r2SCAN+rVV10 run on SiH(NMe2)3 adsorbed on amorphous HfO2 with 6.7 OH per nm², molecularly adsorbed at 0.84 per nm² (remark: one small patch, and a learned potential made the glass) finished: shortest bond from adsorbate H to surface Hf = 2.42 Å, shortest donor-H-to-acceptor distance in O-H···N hydrogen bonds from the surface = 1.91 Å, largest-magnitude change in Si-N bond length on adsorption (signed) = 0.037 Å, largest-magnitude change in C-N bond length on adsorption (signed) = 0.023 Å, largest-magnitude change in Si-H bond length on adsorption (signed) = 0.013 Å